Calculated properties

Cd3 Mg1 O4 (Pmmm) by PBEsol => formation energy -1.46 eV per atom
LaZnGe (I-4m2) by PBEsol => bulk modulus 78 GPa
Pb5 Se8 Sn1 (C2/m) by r2SCAN+rVV10 => volume 29.1 Å³ per atom
KTlTe2 (I4/mcm), As substituting for Te, 1 in 16 by PBEsol+D3(BJ) (remark: doubtful: it includes the strain energy of another functional's geometry) => substitution energy 1.48 eV
Co1 Ge1 (R-3m) by mBEEF => magnetic moment 0.46 μB per atom
Sc2AgGa2 (C2/m), (010) surface, 6.3 Å film by r²SCAN => surface energy 1.53 J/m²
cinnabar-type HgTe, substitutional Al impurity at the Hg site, 1 in 12 by HSE06 => calculated gap between filled and empty levels 0.000 eV
As2 P3 Sb1 Sc6 (P-1), substitutional Hf impurity at the Sc site (next to 2 As, 3 P and 1 Sb), 1 in 18 by r2SCAN+SOC => density of states within about 0.4 eV of the Fermi level 0.153 states/eV per atom
SrNiSiN (P4/nmm) by PBEsol => elastic constant C33 207.5 GPa, elastic constant C44 52.54 GPa, Poisson's ratio (Hill average) 0.292, longitudinal speed of sound in a polycrystal 5.969 km/s, transverse speed of sound in a polycrystal 3.237 km/s, elastic Debye temperature 434.2 K
Al8 Ir1 Ni2 Rh4 Ru1 (Imm2) by vdW-DF-cx (remark: doubtful: it includes the strain energy of another functional's geometry) => formation energy -0.88 eV per atom
Cd1 Pb3 S4 (Imm2) by optB88-vdW => formation energy -0.66 eV per atom
(110) Ir8 Nb1 surface (I4/mmm), 5.8 Å film by LDA => density of states within about 0.2 eV of the Fermi level 1.210 states/eV per atom
MoVS3Se, I substituting for S (site 2 of 3) in a sheet, 5.56% I by r²SCAN => density of states within about 0.4 eV of the Fermi level 0.463 states/eV per atom
MgCu6Si2 (P4/mmm), neutral Mg vacancy, 36-atom cell, from the pure elements by MACE-MPA-0 (machine-learned potential) => formation energy 1.58 eV
(010) Cu2 Ga1 Y2 surface (C2/c), 10.8 Å film by LDA (remark: doubtful: it includes the strain energy of another functional's geometry) => surface energy 1.67 J/m²
(010) Ag3 In1 Mg2 surface (Cmmm), 13.9 Å film by HSE06 => calculated band gap 0.00 eV
(001) F6 K1 Sb1 surface (Fm-3m), 9.0 Å film by HSE06@PBE => electron affinity 3.74 eV
Ag5 Pt6 (C2/m) by HSE06 => calculated band gap 0.00 eV
Y2PtAl (P4/mmm), (110) surface, 10.0 Å film by HSE06 => density of states within about 0.2 eV of the Fermi level 0.496 states/eV per atom
Al1 Co4 Ta1 (F-43m) by AM05 (remark: doubtful: it includes the strain energy of another functional's geometry) => formation energy -0.29 eV per atom
As2 Se5 (Fdd2) by WC => calculated widest gap near the Fermi level 1.785 eV, calculated gap between filled and empty levels 1.785 eV
Ge2 Ir1 Ni1 Si2 (R-3m), neutral Ni vacancy, 24-atom cell by HSE06 => density of states within about 0.4 eV of the Fermi level 0.225 states/eV per atom
Cd4 Cs2 K1 P4 Rb1 (C2/m) by MS-PBEl => electron effective mass 0.07 electron masses
ZrNbO4 (I41md) by r²SCAN => density of states within about 0.4 eV of the Fermi level 0.492 states/eV per atom